HfNb2Mo3 (Cmmm, No. 65) by PET-OMat-S (machine-learned potential) -> lowest optical phonon at the zone centre (negative if imaginary) 50.96 cm⁻¹
Rh2ZnAl (P4/mmm, No. 123) by LDA -> volume 12.8 Å³ per atom